DFT results

Crystal	Space group	Case	Theory	Remark	Result
Au	-	(111)-oriented film, thickness ≈ 12 Å	r2SCAN meta-GGA	-	DOS near E_F (about ±0.2 eV) 0.287 states/eV per atom
orthorhombic ordered Zr0.5Ti0.5C	Pmmn, No. 59	(010) surface plane, d_slab = 9.1 Å	DFT (PBEsol)	-	DOS near E_F (about ±0.2 eV) 0.181 states/eV per atom
orthorhombic Mo1 Ta1	Cmmm, No. 65	(010) surface plane, d_slab = 9.3 Å	DFT-LDA	-	DOS near E_F (about ±0.2 eV) 0.813 states/eV per atom
NbSeTe	P-3m1	sheet, 1 layer	PBE+rVV10L	-	DOS near E_F (about ±0.2 eV) 1.038 states/eV per atom
B2 CoFe	Pm-3m	(110) surface, 9.9 Å film	DFT (PBEsol)	-	DOS near E_F (about ±0.2 eV) 0.650 states/eV per atom; DOS spin polarization near E_F -53.18 %; highest spin moment of any atom 2.839 μ_B
monoclinic Ni3 Pt2	C2/m, No. 12	(001) surface plane, d_slab = 4.2 Å	vdW-DF-cx	-	DOS near E_F (about ±0.2 eV) 1.877 states/eV per atom; DOS spin polarization near E_F -72.99 %; highest spin moment of any atom 0.945 μ_B
hexagonal Au1 Ge1 Lu1	P63mc, No. 186	(11-20) surface plane, d_slab = 6.5 Å	DFT-LDA	-	DOS near E_F (about ±0.2 eV) 0.570 states/eV per atom
W	Im-3m	(311) surface, 3.8 Å film	DFT (PBE)	-	DOS near E_F (about ±0.2 eV) 0.904 states/eV per atom
hexagonal C2 Mo1 Ta1	P-6m2, No. 187	(11-20) surface plane, d_slab = 7.4 Å	DFT (PBEsol)	-	DOS near E_F (about ±0.2 eV) 0.602 states/eV per atom
TiSnSe4	Pmn21	sheet, 2 layers	rVV10	-	DOS near E_F (about ±0.2 eV) 0.255 states/eV per atom
monoclinic Nb1 S4 V1	Pm, No. 6	two-dimensional crystal, 1-layer slab	DFT-LDA	-	DOS near E_F (about ±0.2 eV) 0.858 states/eV per atom; DOS spin polarization near E_F -14.40 %; highest spin moment of any atom 0.494 μ_B
rhombohedral Hf1 Se6 Ta1 V1	R3, No. 146	two-dimensional crystal, 1-layer slab	PBE+D3(BJ)	doubtful	DOS near E_F (about ±0.2 eV) 0.448 states/eV per atom; highest spin moment of any atom 1.511 μ_B
orthorhombic Ge6 Nb1 Ta2	C222, No. 21	(001) surface plane, d_slab = 13.6 Å	DFT (PBEsol)	-	DOS near E_F (about ±0.2 eV) 0.656 states/eV per atom
ThCr2Si2-type CeIr2Si2	-	(100) surface plane, d_slab = 6.1 Å	DFT (PBEsol)	-	DOS near E_F (about ±0.2 eV) 1.744 states/eV per atom
tetragonal ordered In0.75Ga0.25Bi	I-42m, No. 121	(001) surface plane, d_slab = 4.9 Å	optB88-vdW	doubtful	DOS near E_F (about ±0.2 eV) 0.348 states/eV per atom
tetragonal Mn2 Sb1	P4/nmm, No. 129	(100) surface plane, d_slab = 3.9 Å	DFT-LDA	not the ground state	DOS near E_F (about ±0.2 eV) 0.966 states/eV per atom; DOS spin polarization near E_F -41.14 %; highest spin moment of any atom 3.439 μ_B
trigonal S2 Ti1	P-3m1, No. 164	two-dimensional crystal, 5 monolayers	PBE+D3(BJ)	-	DOS near E_F (about ±0.2 eV) 0.168 states/eV per atom
α-TiBr3	-	two-dimensional crystal, 2 monolayers	PBE+D3(BJ)	-	DOS near E_F (about ±0.2 eV) 0.733 states/eV per atom; DOS spin polarization near E_F 99.99 %; highest spin moment of any atom 0.811 μ_B
ZrN	-	(10-10) film, about 8 Å thick, with Ta for the outermost Zr	vdW-DF-C09	-	DOS near E_F (about ±0.2 eV) 0.328 states/eV per atom
Ta2RuCo	P4/mmm	(110) surface, 6.4 Å film	DFT (PBEsol)	not the ground state	DOS near E_F (about ±0.2 eV) 0.820 states/eV per atom; DOS spin polarization near E_F -18.40 %; highest spin moment of any atom 0.995 μ_B
zinc-blende InBi	-	-	DFT (PBE)	doubtful	DOS near E_F (about ±0.2 eV) 0.091 states/eV per atom
IrNiSi2	Pmn21	-	RPBE	-	DOS near E_F (about ±0.2 eV) 0.178 states/eV per atom
rhombohedral O3 Ti2	R-3c, No. 167	(0001) surface plane, d_slab = 9.2 Å	PBEsol+D3(BJ)	-	DOS near E_F (about ±0.2 eV) 0.988 states/eV per atom
Pd2InSb	Pmn21	(100) surface, 5.9 Å film	DFT (PBE)	-	DOS near E_F (about ±0.2 eV) 0.556 states/eV per atom
orthorhombic Mo1 Nb1 Si6 W1	Fmm2, No. 42	(100) surface plane, d_slab = 4.6 Å	DFT (PBEsol)	-	DOS near E_F (about ±0.2 eV) 0.671 states/eV per atom
α-MoB2	P6/mmm	(10-11) surface, 4.1 Å film	DFT-LDA	-	DOS near E_F (about ±0.2 eV) 0.583 states/eV per atom
tetragonal Pt3 W1	I4/mmm, No. 139	(100) surface plane, d_slab = 5.9 Å	r2SCAN meta-GGA	-	DOS near E_F (about ±0.2 eV) 0.928 states/eV per atom
rhombohedral Mo2 O1 P2	R-3m, No. 166	(0001) surface plane, d_slab = 12.4 Å	r2SCAN meta-GGA	-	DOS near E_F (about ±0.2 eV) 0.759 states/eV per atom
orthorhombic As1 N1 Ru1	Pmn21, No. 31	(100) surface plane, d_slab = 4.2 Å	DFT (PBEsol)	doubtful	DOS near E_F (about ±0.2 eV) 0.269 states/eV per atom
Co2Ge	Pnma	(010) surface, 5.7 Å film	DFT (PBEsol)	-	DOS near E_F (about ±0.2 eV) 1.244 states/eV per atom; DOS spin polarization near E_F -53.98 %; highest spin moment of any atom 1.300 μ_B
orthorhombic Fe3 Ni2	Fmmm, No. 69	(010) surface plane, d_slab = 3.8 Å	DFT (PBE)	-	DOS near E_F (about ±0.2 eV) 1.137 states/eV per atom; DOS spin polarization near E_F -70.80 %; highest spin moment of any atom 2.830 μ_B
1T-NiTe2	P-3m1	(10-10) surface, 16.6 Å film	DFT (PBE)	-	DOS near E_F (about ±0.2 eV) 0.557 states/eV per atom